First-principles data

compound & system & theory & remark & s-projected atomic spin population (PAW sphere) [electrons] & np↑ − np↓ within the atomic PAW sphere [electrons] \\
\hline
am-InGaZnO4 & O atom (neighbours Ga at 1.83 Å (which has 4 O), Zn at 1.89 Å (4 O), Zn at 2.20 Å (4 O), In at 2.30 Å (6 O); 2.82 Å from the defect) at an O vacancy holding two H (charge +1; as two H on metals; the missing O was bonded to 1 Ga and 2 Zn; nearest metals Zn at 1.7 Å, Zn at 2.6 Å, Ga at 3.5 Å, Zn at 3.5 Å and Zn at 3.5 Å) & HSE06 on r2SCAN geometries & a learned potential made the glass; this form is never the stable one in HSE06 & 0.003 & 0.032 \\